HSE run on MgO(001) surface (space group No. 225), film 4.2 angstroms in thickness finished: ionization potential = 6.4 eV [experiment: MgO (Fm-3m): ionisation energy = 6.7 eV (MIES)]
r²SCAN+rVV10 run on β-Ti3Au (space group Pm-3n), Pt substituting for Au, 1 in 8 (remark: doubtful: it includes the strain energy of another functional's geometry) finished: substitution energy = -1.2 eV
GGA-PBE run on Co2GaAs(001) surface (space group No. 4), film 14.2 angstroms in thickness finished: work function = 4.5 eV
HSE06@PBE run on ordered InSe0.5S0.5 (space group No. 156), atomically thin sheet, 1-layer slab (remark: doubtful) finished: ionization potential = 6.8 eV